{"compound": "Ba₂As₃P₄Br", "space_group": "P2₁/m", "method": "r²SCAN+rVV10", "net magnetic moment [μB per atom]": 0.00}